DFT results

compound; system; method; r(Hf–O) for the bond formed, product structure [Å]; r(Cl–Si) for the bond formed, product structure [Å]
α-cristobalite SiO2(101) with a surface Si-H density of 4.9 nm⁻²; reaction HfCl4 → HfCl3* + Cl* (opening one of the surface's Si-O bonds), 1.63 nm² supercell; r2SCAN+rVV10; 1.91; 2.03